Computed values

When the gas-phase abstraction Ru(cymene)(chd) + OH → Ru(cyclo[C(C(CH3)2)CHCHC(CH3)CHCH])(chd) + H2O (chd: 1,3-cyclohexadiene, cymene: p-cymene) is calculated with ωB97X-D3(BJ), the Hirshfeld stockholder charge on the first product's ruthenium atom is 0.33 e, the O-H distance (new bond, second product) is 0.96 Å, the Mayer bond index for the O-H bond formed in the second product is 1.00 and the partial atomic charge of oxygen in the second product (Hirshfeld method) is -0.33 e.
When the gas-phase abstraction Ru(PhEt)(chd) + CH3 → Ru(cyclo[C(CHCH3)CHCHCHCHCH])(chd) + CH4 (PhEt: ethylbenzene, chd: 1,3-cyclohexadiene) is calculated with ωB97X-D3(BJ), the Hirshfeld stockholder charge on the first product's ruthenium atom is 0.33 e, the C-H distance (new bond, second product) is 1.10 Å, the Mayer bond index for the C-H bond formed in the second product is 1.00 and the partial atomic charge of carbon in the second product (Hirshfeld method) is -0.17 e.